Computed values

With HSE06, we obtain for the Fr2ThI6(10-10) surface in P-3m1 (21.8 Å thick film) an E_vac − E_VBM of 6.24 eV. With rMS-RPBEl, we obtain for the (11-20) surface of Sr2NiCuP2 in P-6m2 (9.9 Å film) (remark: doubtful: it includes the strain energy of another functional's geometry) a surface energy per unit area of 0.90 J m⁻².